[PBEsol] tetragonal CdNiCl4 (space group I-4): theoretical density = 3.268 g/cm³, nearest-neighbor distance averaged over all atoms = 2.262 Å, a-axis length = 6.303 Å, c-axis length = 8.005 Å, Ni-site bond length averaged over the 4 nearest neighbours = 2.219 Å